DFT results

When ZrCu (space group #129) is calculated with PET-OMat-S (machine-learned potential), the volume is 17.5 Å³/atom.